First-principles data

ScGe3BiTe6 [R3m], at 2 GPa by v2-sregTM (remark: doubtful: the average over energy may be far from the value at the Fermi level itself, and can even change the other way) -> DOS within ~0.4 eV of E_F 0.303 states/eV per atom